Simulation summary

hybrid DFT (HSE06) gives Ge substituting for Sb in Al2PSb (I-42d) (1 in 10) (remark: doubtful: it includes the strain energy of another functional's geometry) a substitution energy E$_{sub}$ of 1.65 eV.
r2SCAN+rVV10 predicts that an O dopant on a S site (O$_{\mathrm{S}}$) in CuHfNS (R-3m) (on 1 of 8 sublattice sites) has a substitution energy E$_{sub}$ of -0.75 eV.
DFT-PBEsol gives a Zr dopant on a Ti site (Zr$_{\mathrm{Ti}}$) (14-fold site) in Ti$_{5}$Si$_{4}$ (P4$_{1}$2$_{1}$2) (on 1 of 20 sublattice sites) a substitution energy E$_{sub}$ of 0.51 eV.
PET-OMAD-S (machine-learned potential) gives an Al dopant on a Sn site (Al$_{\mathrm{Sn}}$) (9-fold site) in Ca$_{3}$Ni$_{2}$Sn$_{4}$ (C2/m) (on 1 of 16 sublattice sites) a substitution energy E$_{sub}$ of 0.54 eV.
PET-OMAD-S (machine-learned potential) predicts that a Rh dopant on a S site (Rh$_{\mathrm{S}}$) in InS (Pnnm) (on 1 of 16 sublattice sites) has a substitution energy E$_{sub}$ of 2.01 eV.
MACE-MPA-0 (machine-learned potential) gives a Zn dopant on a Ge site (Zn$_{\mathrm{Ge}}$) in Mo$_{4}$GaGeC$_{2}$ (P-6m2) (on 1 of 4 sublattice sites) a substitution energy E$_{sub}$ of -0.04 eV.
DFT (r2SCAN) gives Au substituting for Zn in CaZnAl (C2/m) (1 in 12) a substitution energy E$_{sub}$ of -1.10 eV.
DFT-PBEsol predicts that a Zn dopant on a Cu site (Zn$_{\mathrm{Cu}}$) in Zr$_{2}$CuS$_{4}$ (I4$_{1}$/amd) (on 1 of 4 sublattice sites) has a substitution energy E$_{sub}$ of -0.13 eV.
DFT (LDA) predicts that a Ge dopant on a Ga site (Ge$_{\mathrm{Ga}}$) in D03 Fe$_{3}$Ga (on 1 of 8 sublattice sites) has a substitution energy E$_{sub}$ of -0.22 eV.
PET-OMat-S (machine-learned potential) gives a Ga dopant on a Zn site (Ga$_{\mathrm{Zn}}$) (site 1 of 2) in CdZn$_{3}$S$_{4}$ (P-4m2) (on 1 of 12 sublattice sites) a substitution energy E$_{sub}$ of 0.88 eV.
DFT-PBEsol gives a Sb dopant on a Sn site (Sb$_{\mathrm{Sn}}$) in Pt$_{9}$ZnSn$_{2}$ (P4/mmm) (on 1 of 8 sublattice sites) a substitution energy E$_{sub}$ of 0.59 eV.
DFT-PBEsol gives a Cu dopant on a Co site (Cu$_{\mathrm{Co}}$) in YCo$_{2}$AlC (Cmcm) (on 1 of 12 sublattice sites) a substitution energy E$_{sub}$ of 0.73 eV.
PET-OMat-S (machine-learned potential) predicts that a Sb dopant on an As site (Sb$_{\mathrm{As}}$) in In$_{3}$AsSSe$_{2}$ (Pmn2$_{1}$) (on 1 of 4 sublattice sites) has a substitution energy E$_{sub}$ of 0.49 eV.
DFT (r2SCAN) gives Zr substituting for Ta in TiTaNbRh (F-43m) (1 in 8) a substitution energy E$_{sub}$ of 0.16 eV.
DFT-PBEsol gives a Ba substitutional on Rb in ordered Cs1.5Rb0.5KBi (P3m1) (1 in 4) a substitution energy E$_{sub}$ of -0.22 eV.
vdW-DF-cx predicts that Pb substituting for Ga (9-fold site) in SrPt6Ga4 (P-6m2) (1 in 12) (remark: doubtful: it includes the strain energy of another functional's geometry) has a substitution energy E$_{sub}$ of 2.52 eV.